Compound  Space group  System  Theory  Volume [Å3/atom]
GeSi$_{2}$N$_{4}$  Imma, #74  +2.4% uniaxial strain along [100]  PBEsol  9.0
CdPbO$_{2}$  P4mm, #99  -  rev-vdW-DF2  17.8
Ba$_{2}$SrV$_{2}$O$_{8}$  R3m, #160  -  PBE+U  15.8
WMoS2Se2  R3m  at 3 GPa  CHGNet 0.3.0+D3(BJ) (machine-learned potential)  17.8